{"formula": "MoW2Ta3", "sg": "No. 123", "xc": "EAM (force field)", "bulk modulus K [GPa]": 234}
{"formula": "Rb6TeSF2", "sg": "Fm-3m", "xc": "PET-MAD-S 1.6+D3(BJ) (machine-learned potential)", "bulk modulus K [GPa]": 24}
{"formula": "K2TeBr4", "sg": "No. 139", "xc": "r²SCAN", "bulk modulus K [GPa]": 12}
{"formula": "GaInAg2GeO6", "sg": "No. 5", "xc": "MACE-MPA-0 (machine-learned potential)", "bulk modulus K [GPa]": 95}
{"formula": "Sr2BaTe3", "sg": "No. 15", "xc": "HSE12s", "bulk modulus K [GPa]": 33}
{"formula": "Pt6Rh3CoLa2", "sg": "No. 12", "xc": "r²SCAN", "remark": "not the ground state", "bulk modulus K [GPa]": 176}
{"formula": "TaTiSi", "sg": "No. 129", "xc": "PET-MAD-S 1.6 (machine-learned potential)", "bulk modulus K [GPa]": 153}
{"formula": "Ni2MoSi3", "sg": "No. 26", "xc": "PET-OMat-S (machine-learned potential)", "bulk modulus K [GPa]": 178}